At the r2SCAN level, Cu self-diffusion along the coincidence interface of Cu(111) with Ti(0001) (matched at 4:3 surface cells, rotated by 30°, Ti strained by -0.6% and -0.6%) (remark: this method missed its lab check; an idealized interface; may depend on the cell's width) shows an activation energy for Cu self-interstitial migration along [-101] of 0.62 eV and an activation energy for Cu self-interstitial migration along [1-21] of 0.62 eV.